Simulation summary

According to DFT (LDA), Li5In4 [P-3m1] has a N(E) within ~0.2 eV of EF of 0.167 states/eV per atom. At the DFT-HSE06 level, an atomically thin sheet of vanadium(III) bromide shows a net spin moment of 0.50 Bohr magnetons per atom. At the DFT (LDA) level, the (010) surface of Ta2O5 [Cmmm] (19.4 Å film) shows an E_vac − E_CBM of 5.06 eV. Measurements on Ta2O5 (phase not stated) find an electron affinity of 3.3 eV. At the SevenNet-l3i5 (machine-learned potential) level, the (100) surface of Ir3Rh [I4/mmm] (5.7 Å film) shows a surface energy per unit area of 2.31 J/m2. According to DFT-PBE, a neutral missing Ti atom (site 1 of 2) in ordered Zr0.25Ti0.75O2 [C222] (relative to the pure elements, supercell of 36 atoms) has a defect formation enthalpy ΔHf of 13.39 eV. According to RPBE, the (100) Li2Sn5 surface [P4/mbm] (15.3 Å thick) has a workfunction of 3.60 eV. At the DFT-r2SCAN level, ScTa2V [Pmm2] shows a N(E) within ~0.4 eV of EF of 1.117 states/eV per atom. At the r2SCAN+D3(BJ)-ATM level, the (110) CuZr2 surface [C2/m] (9.0 Å thick) shows a computed bandgap energy of 0.00 eV. In experiments on bulk CuZr2 (I4/mmm), the band gap is 0 eV (a metal, no gap).